| Crystal | Symmetry | Case | Theory | Remark | Result |
|---|---|---|---|---|---|
| (1 0 0) tetragonal YRhBi2 surface | P4/nmm | 6.8 Å thick layer | r2SCAN+SOC | - | DOS near E_F (about ±0.2 eV) 0.479 states/eV per atom |
| trigonal CdI2 | P-3m1 | Te_I (site 2 of 5), 1 of 30 replaced | r2SCAN+D3(BJ) | - | net spin magnetic moment per cell 1 μ_B; highest spin magnetic moment among all atomic sites 0.489 μ_B |
| (0 1 0) orthorhombic Mn6Ga5Al surface | Cmmm | 11.4 Å thick layer | r2SCAN | - | surface energy σ 1.2 J m-2 |
| (1 0 0) tetragonal La2ReO5 surface | I4/m | 8.9 Å thick layer | optPBE-vdW | doubtful: it includes the strain energy of another functional's geometry | surface energy σ 1.3 J m-2 |